Calculated properties

With HSE06 on r2SCAN geometries, we obtain for an O atom (neighbours Ga at 1.89 Å (which has 4 O), In at 2.10 Å (4 O), In at 2.14 Å (3 O); 2.63 Å from the defect) at an O vacancy holding one H (charge 0; as H on metal; the missing O was bonded to 2 In and 1 Ga; nearest metals Ga at 1.6 Å, In at 2.3 Å, In at 3.2 Å, Ga at 3.3 Å and In at 3.6 Å) in amorphous InGaZnO4 of low density (4.75 g/cm³) (remark: a learned potential made the glass; this form is never the stable one in HSE06) a s-projected atomic spin population (PAW sphere) of 0.013 electrons and a p-electron spin moment of the atom within its PAW sphere of 0.058 electrons.